Computed values

- reaction MoH2(EtCp)2* → MoH(EtCp)2* + H* on Mo(110) precovered with 9.1 NH per nm², 1.75 nm² cell: optB88-vdW//rev-vdW-DF2 (remark: the same calculation in rev-vdW-DF2 missed its lab check on clean surfaces' barriers; the layer has a lower arrangement that the search missed; the barrier may be far too high, as the path may not begin at the reactant's lowest pose) energy of the transition state relative to the gas-phase reactant -1.86 eV, energy of the transition state less that on the clean surface, both relative to the gas 2.56 eV
- the reaction N2H4* → 2 NH2* on Rh(211) precovered with 9.4 NH per nm², 1.07 nm² cell: r2SCAN+rVV10//rev-vdW-DF2 (remark: the same calculation in rev-vdW-DF2 missed its lab check on clean surfaces' barriers; the barrier may be too high, as the path starts above the reactants' lowest state; the layer rearranges into a higher form than its reference, and a lower one may exist; any barrier to entering the layer is left out; the slab's lower magnetic state isn't used) energy of the transition state relative to the gas-phase reactant 0.04 eV
- reaction Ru(cymene)(chd)* → Ru(chd)* + cymene* on Ru(0001) precovered with 3.8 NH per nm², 1.59 nm² cell, chd: 1,3-cyclohexadiene, cymene: p-cymene: r2SCAN+rVV10//rev-vdW-DF2 (remark: the same calculation in rev-vdW-DF2 missed its lab check on clean surfaces' barriers; any barrier to entering the layer is left out; DFT didn't follow the whole path; the saddle is mainly another motion than the bond's breaking) energy of the transition state relative to the gas-phase reactant -0.40 eV
- IrH(CO)₄* → IrH(CO)₃* + CO* on NH/Ir(111) (NH precoverage = 5.8 nm⁻²), 1.03 nm² cell: RPBE//rev-vdW-DF2 (remark: the layer rearranges into a higher form than its reference, and a lower one may exist; an earlier saddle may be higher; the top lies below the separated reactants or products) energy of the transition state relative to the gas-phase reactant -0.77 eV